Calculated properties

formula  system  method  remark  d_max(C-O) within the adsorbate [Å]
Al(acac)(CH3)2/Pt(111)  acac: acetylacetonate  rev-vdW-DF2  a bond is so stretched that an adsorbate may be little more than its pieces; some starts fell apart, so it may be short-lived  1.37